one N atom replacing one Si atom 1.9 Å under the Si-terminated (011) face of PtSi, b < a < c setting, N relaxes off-site by r2SCAN+rVV10 on rescaled rev-vdW-DF2 geometries (remark: the same calculation in rev-vdW-DF2 missed its lab check on pure metals; metastable, as a structure with a displaced host atom lies lower) => substitution energy E_sub with NH₃ gas minus 3/2 H₂ as the N reservoir and solid Si as the Si reservoir 3.54 eV
amorphous indium gallium zinc oxide with an atomic ratio of In:Ga:Zn = 1:1:2, O vacancy (charge +1; the missing O was bonded to 2 Ga and 1 Zn; nearest metals Ga at 1.5 Å, Ga at 1.8 Å, Zn at 2.0 Å, In at 3.2 Å and Zn at 3.2 Å) by HSE (remark: not checked against measurements; a learned potential made the glass; the structure isn't a minimum in HSE06) => energy measured from the midpoint of the two neighbouring charge states' energies (never thermodynamically stable if positive) 1.23 eV